Calculated properties

When MnS (α, Fm-3m) is measured, the ordered moment is 5 μB (for Mn, low temperature, neutron diffraction). r2SCAN meta-GGA predicts that MnS (P63/mmc, No. 194) has a largest atomic moment of 4.24 μB, a magnetisation of 0.00 T and a lead of parallel spins over the best other order of -220.9 meV per magnetic atom.